Formula  Symmetry  System  Theory  Result
Y5Ir2Ga  Fmmm  Zn substituting for Ga, 1 in 4  r2SCAN meta-GGA  lattice constant a 10.87 Å; unit cell dimension b 10.87 Å; cell length c 13.34 Å; average distance from the impurity site to the 10 nearest atoms 3.284 Å; volumetric strain based on volume per atom 0.183 %
BaCuAs  I41md  Sb substituting for As, 1 in 10  r2SCAN meta-GGA  lattice constant a 4.488 Å; cell length c 15.07 Å; average distance from the impurity site to the 3 nearest atoms 2.665 Å; volumetric strain based on volume per atom 1.668 %
La6NO5  C2/m  Sr at the La position (Sr_La) (site 1 of 2), on 1 of 18 sublattice sites  r2SCAN meta-GGA  lattice constant a 6.334 Å; unit cell dimension b 10.97 Å; cell length c 6.340 Å; average distance from the impurity site to the 6 nearest atoms 2.579 Å; volumetric strain based on volume per atom 0.007 %
ordered In0.25Ga0.75P0.75Sb0.25  P3m1  Mg at the Ga position (Mg_Ga) (next to 1 P and 3 Sb), on 1 of 12 sublattice sites  r2SCAN meta-GGA  lattice constant a 4.023 Å; cell length c 13.56 Å; average distance from the impurity site to the 4 nearest atoms 2.617 Å; volumetric strain based on volume per atom 0.245 %
inverse perovskite Ca3SnO  -  Na at the Ca position (Na_Ca), doped with 4.76% sodium  r2SCAN meta-GGA  lattice constant a 4.812 Å; average distance from the impurity site to the 2 nearest atoms 2.490 Å; volumetric strain based on volume per atom -0.354 %
BaCu4Se3  Cmcm  -  r2SCAN meta-GGA  lattice constant a 4.096 Å; unit cell dimension b 15.13 Å; cell length c 10.33 Å
Pt2AuAg3  P-3m1  In at the Ag position (In_Ag), on 1 of 18 sublattice sites  r2SCAN meta-GGA  lattice constant a 5.673 Å; cell length c 7.108 Å; average distance from the impurity site to the 12 nearest atoms 2.874 Å; volumetric strain based on volume per atom 0.592 %
AgCu3Al12  Fmmm  -  r2SCAN meta-GGA  lattice constant a 5.584 Å; unit cell dimension b 5.586 Å; cell length c 30.80 Å